Simulation summary

SiO2 on Si(001) (model 3), Si atom (bonded to 1 F at 1.61 Å and 3 Si at 2.31 to 2.37 Å; bonded to the added F; 0.9 Å into the Si from the interface) at a Si dangling bond (backed by three Si, a centre of the Pb family) with added F (charge 0; 0.5 Å into the Si from the interface) in a stack by PBEsol ΔSCF on HSE06 geometries (remark: atoms' shifts narrowly missed their lab check; one small model of the interface; the frozen core made Si's shifts 12% too large in test molecules) => Si 2p binding energy shift with respect to the same atom without the defect 0.89 eV, Si 2p binding-energy shift excluding final-state screening, vs. the same atom with no defect 0.80 eV, final-state component of the Si 2p CLS vs. the same atom in the defect-free cell 0.09 eV